Calculated properties

MoCl5 on NH-precovered Mo(110) (10.7 NH/nm²), 1.12 nm² of surface per periodic cell / r²SCAN+rVV10//rev-vdW-DF2 (remark: the same calculation in rev-vdW-DF2 missed its lab check on clean surfaces; the layer rearranges into a higher form than its reference, and a lower one may exist; an adsorbed state may be short-lived; it may split as it lands) / change in adsorption energy from the clean surface (positive if weaker) 3.36 eV